rev-vdW-DF2//r2SCAN+rVV10 run on bare InN(0001)-2×2 surface with In adatoms, reaction GaCl(g) → GaCl* (adsorption of a growth species), lateral cell area of 1.30 nm² (remark: not checked against measurements; a bond of the slab itself opens; includes a rearrangement of the surface; its electronic state is in doubt) finished: energy of the adsorbed system relative to the separated surface and adsorbate = -1.67 eV
RPBE-D3//r2SCAN+rVV10 run on AlMe3 adsorbed on bare amorphous HfO2, coverage 0.84 per nm², intact (remark: not checked against measurements; one small patch, and a learned potential made the glass) finished: adsorption energy with respect to half a free trimethylaluminum dimer = -1.48 eV
ωB97M-V//r2SCAN+rVV10 run on AlMe3 adsorbed on hydroxylated β-Ga2O3(010), with 5.8 terminal OH and 5.8 bridging OH per nm², coverage 0.73 per nm², intact (remark: not checked against measurements; at best metastable, as a reacted form is lower in r2SCAN+rVV10) finished: adsorption energy with respect to half a free trimethylaluminum dimer = -1.04 eV
r2SCAN+rVV10 on rescaled rev-vdW-DF2 geometries run on S adatom on the mixed Co/Si-terminated CoSi(100) surface, 1.3 S atoms per nm², energetically preferred site (remark: the same calculation in rev-vdW-DF2 missed its lab check on pure metals; the slab may have a lower magnetic state; the clean slab may be magnetic) finished: ΔE_ads for H2S(g) + * → S* + H2(g) (negative if exothermic) = -1.48 eV
ωB97M-V//r2SCAN+rVV10 run on bare GaN(0001)-2×2 surface with Ga adatoms, reaction GaH(g) → GaH* (adsorption of a growth species), lateral cell area of 1.05 nm² (remark: not checked against measurements) finished: energy of the adsorbed system relative to the separated surface and adsorbate = -2.58 eV
RPBE-D3//r2SCAN+rVV10 run on AlCl3 adsorbed on α-cristobalite SiO2(101) with 4.9 Si-H per nm², coverage 0.61 per nm², intact (remark: not checked against measurements) finished: ΔE_ads relative to ½ Al2Cl6(g) = -0.22 eV
r2SCAN+rVV10 run on AlMe3 adsorbed on fluorinated bixbyite In2O3(111), with 10.1 F per nm², coverage 0.56 per nm², intact (remark: not checked against measurements; partly dissociated, with a bond stretched by over 18%; one of several forms of this termination; at best metastable, as a reacted form is lower in r2SCAN+rVV10) finished: adsorption energy with respect to half a free trimethylaluminum dimer = -1.63 eV
r2SCAN+rVV10 run on AlMe2Cl adsorbed on bare Au(111), coverage 0.86 per nm², intact (remark: this method missed its lab check; the real surface's reconstruction is left out) finished: adsorption energy relative to ½ [AlMe2Cl]2 = -0.37 eV
r2SCAN+rVV10 run on AlMe2Cl adsorbed on bare 4H-SiC(11-20), coverage 0.93 per nm², intact (remark: this method missed its lab check) finished: adsorption energy relative to ½ [AlMe2Cl]2 = -2.73 eV
ωB97M-V//r2SCAN+rVV10 run on AlCl3 adsorbed on fluorinated wurtzite ZnO(10-10), with 11.9 F per nm², coverage 0.75 per nm², intact (remark: not checked against measurements; the surface is metastable, as it has a lower form; at best metastable, as a reacted form is lower in r2SCAN+rVV10; a bond of the surface opens) finished: ΔE_ads relative to ½ Al2Cl6(g) = -1.61 eV
rev-vdW-DF2//r2SCAN+rVV10 run on clean alpha-phase MoO3(010) substrate after AlCl3 adsorption, molecular adsorption, coverage 0.77 nm⁻² (remark: not checked against measurements) finished: ΔE_ads relative to ½ Al2Cl6(g) = -0.26 eV
RPBE on rescaled rev-vdW-DF2 geometries run on Si adatom on the mixed Al/Co-terminated CoAl(110) surface, 1.5 Si atoms per nm², energetically preferred site (remark: the same calculation in rev-vdW-DF2 missed its lab check on pure metals; metastable, as a structure with a displaced host atom lies lower) finished: adsorption energy (Si taken from solid Si, negative if exothermic) = -0.42 eV